Formula & Space group & Functional & Calculated band gap [eV] & observed \\
\hline
YMnCo4 & P6_3mc & r2SCAN meta-GGA & 0.0 & - \\
HgGa2SiSb4 & I-42m & HSE06 hybrid DFT & 0.4 & - \\
Ba3LaSb3 & R3c & r2SCAN+rVV10 & 0.9 & - \\
Pb2SnGeTe4 & Cm & HSE06 hybrid DFT & 0.8 & - \\
Sr4Zn4Sn18Ge & I-43m & HSE06 hybrid DFT & 0.1 & - \\
2H-LiNbS2 & P6_3/mmc & HSE06 hybrid DFT & 1.1 & - \\
Ta13Nb2 & P42/mnm & r2SCAN meta-GGA & 0.0 & - \\
HfTiO4 & P21/c & HSE06 hybrid DFT & 3.7 & HfTiO4 (orthorhombic, Pbcn): optical gap = 3.42 eV (film, annealed, indirect allowed transition, XPS Hf:Ti 0.38:0.62, optical absorption) \\